Within PBE+D3, the SnPbGe2 (11-20) surface (P3m1) (4.5 Å thick layer) is found to have an ionization energy of 4.76 eV.